Computed values

* SrPbTiSnO6 (Pmm2, no. 25): hybrid DFT (HSE06) computed minimum direct energy gap 4.178 eV
* Ta3VO10 (Pm, no. 6): DFT (PBE) computed minimum direct energy gap 1.306 eV
* ordered MgTe0.5S0.5 (P-4m2, no. 115): hybrid DFT (HSE06) computed minimum direct energy gap 2.610 eV
* hexagonal diamond Si (P63/mmc), +1.2% uniaxial strain along [1-100]: GW (G₀W₀@PBE) computed minimum direct energy gap 1.486 eV [expt.: unstrained Si (diamond, Fd-3m): smallest direct gap = 3.45 eV (single crystal, onset of direct transitions)]